{"compound": "Fe2PtAu3Ir2", "space_group": "Pmmm", "system": "+1.6% biaxial strain in the (010) plane, other dimensions held", "method": "PBEsol+DMFT", "largest lasting moment of a d shell in the paramagnet [μB]": 2.836, "largest instantaneous moment of a d shell [μB]": 2.985}
{"compound": "Zr3NiO", "space_group": "Cmcm, No. 63", "system": "-2% isotropic strain within the (001) plane", "method": "PBEsol+DMFT", "largest lasting moment of a d shell in the paramagnet [μB]": 0.023, "largest instantaneous moment of a d shell [μB]": 1.057, "mass enhancement of the quasiparticles": 1.053}
{"compound": "Ni3Pt4Cu", "space_group": "P4/mmm", "system": "+3% uniaxial strain along [001]", "method": "PBEsol+DMFT", "largest lasting moment of a d shell in the paramagnet [μB]": 0.346, "largest instantaneous moment of a d shell [μB]": 1.060, "mass enhancement of the quasiparticles": 1.554}
{"compound": "Co2AlSn2", "space_group": "P-3m1, No. 164", "method": "PBEsol+DMFT", "largest lasting moment of a d shell in the paramagnet [μB]": 0.074, "largest instantaneous moment of a d shell [μB]": 1.322, "mass enhancement of the quasiparticles": 1.286}
{"compound": "Ir3RhAl4", "space_group": "P2/m", "method": "PBEsol+DMFT", "largest lasting moment of a d shell in the paramagnet [μB]": 0.108, "largest instantaneous moment of a d shell [μB]": 1.152, "mass enhancement of the quasiparticles": 1.059}
{"compound": "SrCa2Ni9", "space_group": "R-3m, No. 166", "method": "PBEsol+DMFT", "largest lasting moment of a d shell in the paramagnet [μB]": 0.242, "largest instantaneous moment of a d shell [μB]": 0.977, "mass enhancement of the quasiparticles": 1.898}
{"compound": "K2RuI6", "space_group": "Fm-3m, No. 225", "method": "PBEsol+DMFT", "largest lasting moment of a d shell in the paramagnet [μB]": 1.815, "largest instantaneous moment of a d shell [μB]": 2.183}
{"compound": "GdMnRuGe2", "space_group": "I-4m2, No. 119", "system": "(001) plane strained biaxially by +3%, remaining dimensions unchanged", "method": "PBEsol+DMFT", "largest lasting moment of a d shell in the paramagnet [μB]": 2.841, "largest instantaneous moment of a d shell [μB]": 3.166}
{"compound": "IrCo2Ni8", "space_group": "C2/m, No. 12", "method": "PBEsol+DMFT", "largest lasting moment of a d shell in the paramagnet [μB]": 1.184, "largest instantaneous moment of a d shell [μB]": 1.728, "mass enhancement of the quasiparticles": 2.334}
{"compound": "CaMnSb2", "space_group": "P4/nmm, No. 129", "method": "PBEsol+DMFT", "largest lasting moment of a d shell in the paramagnet [μB]": 4.660, "largest instantaneous moment of a d shell [μB]": 4.699}
{"compound": "VPtPdCu", "space_group": "F-43m, No. 216", "method": "PBEsol+DMFT", "largest lasting moment of a d shell in the paramagnet [μB]": 1.063, "largest instantaneous moment of a d shell [μB]": 2.134, "mass enhancement of the quasiparticles": 1.675}
{"compound": "PdPtZnTe6", "space_group": "P312, No. 149", "system": "using the PdPtNiTe6 cell parameters", "method": "PBEsol+DMFT", "largest lasting moment of a d shell in the paramagnet [μB]": 0.041, "largest instantaneous moment of a d shell [μB]": 0.802, "mass enhancement of the quasiparticles": 1.008}
{"compound": "V2Pt3S4Se6", "space_group": "P3m1", "method": "PBEsol+DMFT", "largest lasting moment of a d shell in the paramagnet [μB]": 1.406, "largest instantaneous moment of a d shell [μB]": 2.109, "mass enhancement of the quasiparticles": 2.192}
{"compound": "MnNi2", "space_group": "P21/m, No. 11", "system": "uniaxial strain ∥ [100]: +1.5%", "method": "PBEsol+DMFT", "largest lasting moment of a d shell in the paramagnet [μB]": 3.099, "largest instantaneous moment of a d shell [μB]": 3.371}
{"compound": "V2MoSe4Te2", "space_group": "P3m1", "system": "on the lattice of Ta2MoSe4Te2", "method": "PBEsol+DMFT", "largest lasting moment of a d shell in the paramagnet [μB]": 0.720, "largest instantaneous moment of a d shell [μB]": 1.907, "mass enhancement of the quasiparticles": 1.707}
{"compound": "BaSrRhPb", "space_group": "R3m, No. 160", "method": "PBEsol+DMFT", "largest lasting moment of a d shell in the paramagnet [μB]": 0.082, "largest instantaneous moment of a d shell [μB]": 1.046, "mass enhancement of the quasiparticles": 1.063}
{"compound": "Sr2FeNbO6", "space_group": "C2/m, No. 12", "system": "[010] axis strained by +2.4%, remaining dimensions unchanged", "method": "PBEsol+DMFT", "remark": "not the ground state", "largest lasting moment of a d shell in the paramagnet [μB]": 4.691, "largest instantaneous moment of a d shell [μB]": 4.720}
{"compound": "Hf4CrCN4", "space_group": "I4mm", "method": "PBEsol+DMFT", "largest lasting moment of a d shell in the paramagnet [μB]": 3.180, "largest instantaneous moment of a d shell [μB]": 3.407}
{"compound": "Heusler-type Mn3Si", "system": "uniaxial strain ∥ [111]: -0.5%", "method": "PBEsol+DMFT", "largest lasting moment of a d shell in the paramagnet [μB]": 2.218, "largest instantaneous moment of a d shell [μB]": 2.694}
{"compound": "Y3Co7Ir2", "space_group": "R-3m", "method": "PBEsol+DMFT", "largest lasting moment of a d shell in the paramagnet [μB]": 0.586, "largest instantaneous moment of a d shell [μB]": 1.532, "mass enhancement of the quasiparticles": 1.580}
{"compound": "SrCaCo4N4", "space_group": "I422, No. 97", "method": "PBEsol+DMFT", "largest lasting moment of a d shell in the paramagnet [μB]": 0.100, "largest instantaneous moment of a d shell [μB]": 1.502, "mass enhancement of the quasiparticles": 1.345}
{"compound": "RuPt2AgCu4", "space_group": "R-3m, No. 166", "system": "+1% isotropic strain within the (11-20) plane", "method": "PBEsol+DMFT", "largest lasting moment of a d shell in the paramagnet [μB]": 0.817, "largest instantaneous moment of a d shell [μB]": 1.684, "mass enhancement of the quasiparticles": 1.424}
{"compound": "Y8Ni", "space_group": "P-62m, No. 189", "method": "PBEsol+DMFT", "largest lasting moment of a d shell in the paramagnet [μB]": 0.021, "largest instantaneous moment of a d shell [μB]": 1.004, "mass enhancement of the quasiparticles": 1.008}
{"compound": "La2Rh2SiGeN2", "space_group": "Imma, No. 74", "system": "under 5 GPa", "method": "PBEsol+DMFT", "largest lasting moment of a d shell in the paramagnet [μB]": 0.049, "largest instantaneous moment of a d shell [μB]": 1.164, "mass enhancement of the quasiparticles": 1.027}